First-principles data

DFT (PBEsol) predicts that Cs2Li2NiPdSe4 (space group Pmm2, orthorhombic) (remark: without LO-TO splitting) has a highest Γ-point phonon frequency of 365 cm-1.

PET-OMAD-S (machine-learned potential) gives CaMg2BN3 (space group I4/mmm, tetragonal) (remark: without LO-TO splitting) a highest Γ-point phonon frequency of 1734 cm-1.

MACE-MPA-0 (machine-learned potential) gives YSbO4 (space group I41/amd) (remark: without LO-TO splitting) a highest Γ-point phonon frequency of 768 cm-1.

r2SCAN meta-GGA gives Ag2BiSbO4 (space group C2, monoclinic) (remark: without LO-TO splitting) a highest Γ-point phonon frequency of 629 cm-1.